First-principles data

With PBEsol, we obtain for CuMnAs(1 0 0) (space group P4/nmm) (5.3 Å slab) (remark: not the ground state) a mean distance to the nearest neighbour of 2.431 Å, a distance between the film's outermost nuclei of 3.906 Å and a shortest distance between two atoms of 2.406 Å.

Calculations on a (311) film of Al (~11 Å thick, outermost Al replaced by Ag) with PBEsol yield a mean distance to the nearest neighbour of 2.712 Å, a height between the outermost atoms of 9.169 Å and a distance from a replaced site to the nearest atom of the rest of the film of 2.680 Å.

Calculations on B$_2$NP(11$\bar{2}$0) (space group R3m) (8.7 Å slab) with PBEsol yield a mean distance to the nearest neighbour of 1.632 Å, a distance between the film's outermost nuclei of 8.111 Å and a shortest distance between two atoms of 1.483 Å.

Calculations on cubic SbNa$_3$(1 1 0) (5.3 Å slab) with r2SCAN yield a mean distance to the nearest neighbour of 3.059 Å, a distance between the film's outermost nuclei of 3.053 Å and a shortest distance between two atoms of 3.025 Å.

Calculations on InGaS$_3$(0 0 1) (space group C2/m) (21.0 Å slab) with r2SCAN yield a mean distance to the nearest neighbour of 2.342 Å, a distance between the film's outermost nuclei of 20.32 Å and a shortest distance between two atoms of 2.260 Å.

With PBE, we obtain for vacancy-ordered double perovskite Cs$_2$WCl$_6$(1 1 1) (6.1 Å slab) a mean distance to the nearest neighbour of 2.666 Å, a distance between the film's outermost nuclei of 2.757 Å and a shortest distance between two atoms of 2.394 Å.

With PBEsol, we obtain for Mg$_2$ZnO$_3$(0 0 1) (space group Immm) (9.0 Å slab) a mean distance to the nearest neighbour of 2.035 Å, a distance between the film's outermost nuclei of 7.477 Å and a shortest distance between two atoms of 1.994 Å.

Calculations on Ga$_2$PSb(11$\bar{2}$0) (space group R3m) (6.1 Å slab) with LDA yield a mean distance to the nearest neighbour of 2.402 Å, a distance between the film's outermost nuclei of 4.843 Å and a shortest distance between two atoms of 2.305 Å.

With PBE, we obtain for a (111) film of Ni (~10 Å thick, outermost Ni replaced by Ag) a mean distance to the nearest neighbour of 2.479 Å, a height between the outermost atoms of 8.854 Å and a distance from a replaced site to the nearest atom of the rest of the film of 2.809 Å.

With PBEsol, we obtain for Ge$_3$C(11$\bar{2}$0) (space group P3m1) (9.0 Å slab) a mean distance to the nearest neighbour of 2.091 Å, a distance between the film's outermost nuclei of 8.811 Å and a shortest distance between two atoms of 1.901 Å.

Calculations on scheelite-type CaMoO$_4$(0 0 1) (8.5 Å slab) with PBEsol yield a mean distance to the nearest neighbour of 1.874 Å, a distance between the film's outermost nuclei of 7.492 Å and a shortest distance between two atoms of 1.752 Å.

With PBEsol, we obtain for the (110) surface of K2RbCl3 (space group I4/mmm) (12.7 Å film) a mean distance to the nearest neighbour of 3.126 Å, a distance between the film's outermost nuclei of 9.764 Å and a shortest distance between two atoms of 3.090 Å.

Calculations on AuCuIn$_4$(1 0 0) (space group I422) (10.2 Å slab) with PBEsol yield a mean distance to the nearest neighbour of 2.728 Å, a distance between the film's outermost nuclei of 8.792 Å and a shortest distance between two atoms of 2.654 Å.

With PBEsol, we obtain for CoPtSi$_2$(0 1 0) (space group Pmc2$_1$) (17.7 Å slab) a mean distance to the nearest neighbour of 2.290 Å, a distance between the film's outermost nuclei of 16.45 Å and a shortest distance between two atoms of 2.255 Å.

Calculations on the (100) surface of rutile TiO2 (space group P42/mnm) (7.0 Å film) with PBE yield a mean distance to the nearest neighbour of 1.883 Å, a distance between the film's outermost nuclei of 6.535 Å and a shortest distance between two atoms of 1.855 Å.

With PBEsol, we obtain for the (11-20) surface of RhCo (space group R-3m) (5.2 Å film) a mean distance to the nearest neighbour of 2.454 Å, a distance between the film's outermost nuclei of 3.861 Å and a shortest distance between two atoms of 2.422 Å.